Computed values

AuNiTe2 (R-3m) | SevenNet-l3i5 (machine-learned potential) (remark: without LO-TO splitting) | highest phonon wavenumber at q = 0 (without LO–TO splitting): 138 1/cm
RuPt (P4/mmm), +6.75% shear strain between [100] and [001] | DFT-HSE06 (remark: without LO-TO splitting) | highest phonon wavenumber at q = 0 (without LO–TO splitting): 230 1/cm
Pb5SnTe6 (C2/m, #12), +2.25% equibiaxial strain in (100), other strain components zero | DFT-r2SCAN (remark: without LO-TO splitting) | highest phonon wavenumber at q = 0 (without LO–TO splitting): 101 1/cm
Y6SnGeC2 (Fm-3m, #225) | DFT-r2SCAN (remark: without LO-TO splitting) | highest phonon wavenumber at q = 0 (without LO–TO splitting): 500 1/cm